Within r2SCAN, Hf8Bi (I4/mmm) is found to have a density of states at the Fermi level of 0.80 per eV per atom.

Within r2SCAN, RhIrPt (P4/nmm) is found to have a density of states at the Fermi level of 1.22 per eV per atom.